Calculations on Pd3Au7 (P3) with r2SCAN yield a bulk modulus of 162 GPa.